When the (001) surface plane of orthorhombic HfGeO4 [P21212, no. 18] (11.0 Å thick film) is calculated with GGA-PBEsol, the valence band maximum below the vacuum level is 4.16 eV.
We ran HSE on the (100) surface plane of monoclinic Ni5Pd2Pt2 [C2/m, no. 12] (15.6 Å thick film) and found that its computed bandgap energy is 0.00 eV.
When the point defect In(Pd) in a sheet of PdGeS3 (substitution level 1/4) is calculated with HSE (remark: doubtful), the workfunction is 5.05 eV.
We ran HSE06+D3(BJ) on the point defect Se(Te) (site 3 of 3) in monoclinic V2Mo2S5Te3 [Cm, no. 8] (substitution level 1/6) and found that its substitution energy is -0.80 eV.
We ran r2SCAN+rVV10 on ScIr6Si4 [P-6m2] and found that its density of states within about 0.4 eV of the Fermi energy is 0.319 states/eV per atom.
We ran vdW-DF-C09 on the neutral point defect C(i) in tetragonal Al2VHf [P4/mmm, no. 123] (supercell size: 32 atoms, reference: pure elements) (remark: doubtful: it includes the strain energy of another functional's geometry) and found that its defect formation enthalpy ΔHf is -0.27 eV.
We ran HISS on a thin (001)-oriented layer of Ni2PtCo3 (approx. thickness 10 Å, Cu instead of the outermost Co) and found that its computed bandgap energy is 0.00 eV.
When Re substituting for Mg in MgO2 [Pa-3] (1 in 8) is calculated with GGA-PBEsol (remark: doubtful), the substitution energy is 3.20 eV.